Computed values

[transition-state theory on r2SCAN+rVV10] Cl-covered α-cristobalite SiO2(101) (Cl coverage 4.9 nm⁻²), HfCl4 adsorbed, 1.63 nm² cell, gas at 10 Pa (remark: not checked against measurements): log10 of the equilibrium fractional coverage of the molecular (non-dissociated) precursor state at 250 °C, ignoring its reactions = -9.9
[r2SCAN] monoclinic (P21/c) ZrO2 with Zn on 6.25% of the cation sites and compensating vacancies on 3.12% of the O sites, stress-free, one quasi-random Zr30Zn2O62 cell (remark: not checked against measurements): minimum pseudocubic lattice parameter = 5.163 angstrom, second-longest pseudocubic lattice parameter = 5.204 angstrom, maximum pseudocubic lattice parameter = 5.330 angstrom
[r2SCAN + Boltzmann transport with electron-phonon scattering] β-brass (CuZn) [Pm-3m] (remark: this method missed its lab check on Hall coefficients for a constant mean free path; may not be converged): ordinary R_H at 295 K (low-field limit, negative if electron-like) = 0.091 ×10⁻¹⁰ m³/C, μ_Hall (T = 295 K, e-ph scattering only) = 2.3 cm² V⁻¹ s⁻¹
[CCSD(T)//ωB97X-D3(BJ)] gas-phase dissociative electron attachment e⁻ + iPr-fmd → CH3CHNCHNCH(CH3)2 + CH3⁻, parent molecule: the neutral radical of the N,N'-diisopropylformamidinato ligand (remark: not checked against measurements): thermochemical threshold E_th(0 K) = 1.00 eV
[binary-encounter-Bethe (BEB) theory on Hartree-Fock orbitals with an ωB97M-V threshold] gaseous NbBr2, name: niobium dibromide (remark: not checked against measurements; Hartree-Fock's electronic state may differ from DFT's): total electron-impact ionization cross section at 10 eV = 0.216 Å², total electron-impact ionization cross section at 12 eV = 0.712 Å², total electron-impact ionization cross section at 15 eV = 3.11 Å², total electron-impact ionization cross section at 20 eV = 6.48 Å², total electron-impact ionization cross section at 30 eV = 10.2 Å², total electron-impact ionization cross section at 50 eV = 12.5 Å²
[r2SCAN+rVV10] substrate-free film of 5 cation layers cut parallel to (110) from crystalline SnO2 of the α-PbO2 structure type (Pbcn), indexed on a 4.7 × 5.7 × 5.2 Å cell, bare (remark: not checked against measurements): specific surface energy (mean of both faces) = 1.72 J/m², energy relative to bulk rutile (P42/mnm) = 457.5 meV per cation, E_bulk(parent crystal) − E_bulk(rutile, P42/mnm) = 41.3 meV per cation, absolute electrostatic potential energy difference between the vacuum regions on either side of the slab = 0.00 eV
[ωB97M-V//ωB97X-D3(BJ)] the gas-phase dissociative ionization e⁻ + PtF6 → PtF5⁺ + F + 2 e⁻ (remark: not checked against measurements): thermochemical threshold E_th(0 K) = 15.16 eV
[harmonic transition-state theory on rev-vdW-DF2] reaction HI* + Cl* → HCl* + I* on Mo(110) (remark: this method missed its lab check on barriers): log10 of the forward rate constant in site⁻¹ s⁻¹ at 200 °C and unit coverages = 10.9, log10 of the forward rate constant in site⁻¹ s⁻¹ at 300 °C and unit coverages = 11.2, log10 of the forward rate constant in site⁻¹ s⁻¹ at 400 °C and unit coverages = 11.5, lg(k_rev/s⁻¹) at 300 °C, site-normalised, unit coverages = 10.6
[PBE0-D3(BJ)/SMD//B3LYP-D4 with 12 explicit outer waters] aqueous equilibrium [AsO2(OH)2]⁻ + C3H4O4 ⇌ [As(C3H2O4)(OH)4]⁻, ligand, in any protonation state: malonate (remark: not checked against measurements, and ωB97M-V/SMD's mean absolute error on binding constants is 1.8 log units): logarithm of the equilibrium constant (log_10 K) at 25 °C = -6.9
[rev-vdW-DF2] dissociation of adsorbed PF3 into adsorbed PF2 and an adsorbed F atom on Si-terminated IrSi(011) (axes b < a < c) (remark: not checked against measurements): surface reaction energy ΔE, each adsorbate in its own cell = -1.17 eV
[HSE06-D3(BJ)//r2SCAN+rVV10] non-crystalline Al2O3 with 7.2 surface OH groups per square nanometer, reaction [C6H6N]* + Ru(tmm)(CO)3 → [C6H6N]Ru(tmm)(CO)2* + CO (Ru(tmm)(CO)3 = tricarbonyl(trimethylenemethane)ruthenium) at a full inhibitor layer of aniline (bound by aniline + OH* → C6H6N* + H2O; 4.5 per nm²), 1.11 nm² cell (remark: not checked against measurements; from a constrained structure, not a true saddle; one patch of a glass that a learned potential made; the slab has a lower form): transition-state energy referenced to the reactants at infinite separation = 6.94 eV, transition-state energy relative to the adsorbed state = 7.44 eV
[ωB97M-V//ωB97X-D3(BJ)] gas-phase ion-pair formation e⁻ + BH2(NEtMe) → BH2⁻ + NEtMe⁺ (rearranged) + e⁻ (remark: not checked against measurements; a ground state's spin is unsure): thermochemical threshold E_th(0 K) = 10.57 eV
[HSE06] zinc-blende GaAs [F-43m], interstitial N, charge 0, spin 1/2, about C2v symmetry, nucleus: As with 1 N at 1.78 Å and 2 Ga at 2.41 Å, with the most spin (remark: the isotropic part lacks core polarization; in a test radical the isotropic part was over 25% off the all-electron value): isotropic hyperfine coupling to arsenic-75 = 105 MHz, ⁷⁵As anisotropic HFCC (A∥ − A_iso)/2 = 228 MHz
[r2SCAN-D4//ωB97X-D3(BJ)] dissociative (e,2e) ionization of gas-phase GaCl(AsH3) to AsH3⁺ and neutral GaCl (remark: not checked against measurements): thermochemical threshold E_th(0 K) = 9.84 eV
[r2SCAN+rVV10] slab model of the orthorhombic Pca21 Hf0.5Zr0.5O2 (110) surface (free-standing, 8 cation layers), polar axis c, Hf and Zr in alternate planes, with 4 H2O taken up on each face per 37 Å² cell (remark: not checked against measurements): separation of cation layers 1 and 2 (layer 1 outermost, mean of the two faces) = 1.602 angstrom, separation of cation layers 2 and 3 (layer 1 outermost, mean of the two faces) = 2.034 angstrom, separation of cation layers 3 and 4 (layer 1 outermost, mean of the two faces) = 1.600 angstrom, separation of cation layers 4 and 5 (layer 1 outermost, mean of the two faces) = 2.043 angstrom
[HSE06] monoclinic GaAl7N8 (gallium aluminum nitride) [Cm], C-on-N substitution, an ordered alloy, on the 2a site with 3 Al + 1 Ga neighbours at a mean 1.91 Å (remark: not checked against measurements): 0–0 transition energy for electron capture starting from charge state 0 = 3.70 eV, lattice reorganization energy λ (e⁻ capture, initial q = 0) = 0.73 eV, mean phonon energy E_ph for capture of an electron by the 0 charge state = 73 meV, lower bound on the Huang–Rhys factor S for electron capture in charge state 0 = 9.9, classical barrier for nonradiative electron capture in the 0 charge state = 3.04 eV, emission peak energy for radiative electron capture in charge state 0 = 2.97 eV
[HSE06 on r2SCAN geometries] amorphous InGaZnO4 of low density (5.24 g/cm³), O atom (bonded to 2 In and 1 Ga; 3.74 Å from the defect) at interstitial H (charge -1; as a hydroxyl; nearest metals Ga at 2.5 Å, In at 2.6 Å, Zn at 2.8 Å, In at 3.0 Å and In at 3.1 Å) (remark: such values missed their lab check; a learned potential made the glass; metals trap two of the electrons, and in HSE06 such forms are almost never as stable as charge +1): ¹⁷O C_Q = 4.51 MHz
[ωB97M-V//ωB97X-D3(BJ)] gas-phase dissociative ionization e⁻ + InH2(hmds) → InH2 + hmds⁺ (rearranged) + 2 e⁻, hmds: bis(trimethylsilyl)amido (remark: not checked against measurements): thermochemical threshold E_th(0 K) = 9.09 eV
[r2SCAN+rVV10] lanthanum and fluorine co-doped monoclinic HfO2 (P21/c) with cation-site and anion-site dopant fractions of 6.25% and 3.12% respectively, stress-free, one quasi-random Hf30La2O62F2 cell: effective coordination number of La = 6.7, mean bond length at La sites = 2.347 angstrom, effective coordination number of Hf = 6.7, mean bond length at Hf sites = 2.128 angstrom, effective coordination number of O = 3.4, mean bond length at O sites = 2.135 angstrom
[r2SCAN+rVV10] HCl adsorbed on a β-Si3N4(0001) surface terminated with 6.0 NH2 nm⁻² and 6.0 NH nm⁻², coverage 0.67 per nm², intact (remark: at best metastable, as a reacted form is lower in r2SCAN+rVV10): total Bader charge summed over the adsorbate atoms, net of nuclear charge = 0.00 e, ΔE_vac on adsorption = -0.19 eV
[LAK on r2SCAN geometries] amorphous In-Ga-Zn oxide (In:Ga:Zn = 5:1:3), In atom (bonded to 6 O at 2.11 to 2.35 Å), defect-free, quenched sample 2 (remark: such values missed their lab check, which had only other elements; a learned potential made the glass; the sign means little, as η is near 1): nuclear quadrupole interaction constant C_Q(¹¹⁵In) = 125 MHz
[r2SCAN+rVV10] RuO4 adsorbate on the unpassivated Ta-terminated θ-TaN(0001) surface, coverage 1.12 per nm², intact (remark: partly dissociated, with a bond stretched by over 18%; the surface is metastable, as it has a lower form; at best metastable, as a reacted form is lower in r2SCAN+rVV10): deformation energy of the surface = 0.80 eV, adsorbate contribution to the deformation energy = 9.01 eV, interaction energy between the distorted adsorbate and distorted surface = -19.97 eV, non-local van der Waals contribution to the adsorption energy = -0.51 eV, change in zero-point energy upon adsorption = -0.02 eV, ω_max of the adsorbate (harmonic) = 982 cm^-1
[r2SCAN+rVV10] ferroelectric Pca2_1 Hf0.5Zr0.5O2(111) film sandwiched between Ru(0001) electrodes under short-circuit conditions, 6 cation planes thick, ordered alloy, hcp Ru strained to fit the film, abrupt single-domain model, polarization counted from cubic fluorite, with 1/2 H added for each outermost cation at its top interface, at the top electrode (remark: this method missed its lab check; includes any change in the interface's bonding): change in electron Schottky barrier height on polarization reversal (P away from minus toward the electrode) = -0.04 eV, thick-film-scaled change in the interfacial barrier E_C − E_F on ferroelectric switching (P away from minus toward the electrode) = -0.03 eV, effective electrode screening length (λ_eff) = -0.005 angstrom
[HSE06 on r2SCAN geometries] amorphous In-Ga-Zn oxide (In:Ga:Zn = 4:2:3), O atom (bonded to 1 In and 3 Zn at 1.94 to 2.20 Å), defect-free, quenched sample 1 (remark: such values missed their lab check; a learned potential made the glass): ¹⁷O C_Q = -2.26 MHz